trigonal AlFeCo7Ta3 (P3m1) by SevenNet-0 (machine-learned potential) -> formation energy -0.27 eV/atom
tetragonal scheelite lutetium niobate by GGA-PBEsol (remark: doubtful: two programs disagree under PBEsol) -> formation energy -3.24 eV/atom
orthorhombic In4P2BiSb (Pmm2) by r²SCAN -> longest distance from Bi to its first shell of neighbours 2.857 Å
tetragonal Fe4PdCo2 (I4mm) by GGA-PBEsol -> net magnetic moment 2.02 μB/atom